Simulation summary

Within DFT-r2SCAN, Ca2PdSi2 (space group #127) is found to have a formation energy per atom of -0.6 eV atom⁻¹. ErAl3 (space group #166) was studied in DFT-r2SCAN, where its ε″ (interband, 0.5 eV) equals 70, its ε″ (interband, 0.75 eV) equals 48, its ε″ (interband, 1 eV) equals 39, its ε″ (interband, 1.25 eV) equals 33, its ε″ (interband, 1.5 eV) equals 33 and its ε″ (interband, 2 eV) equals 32.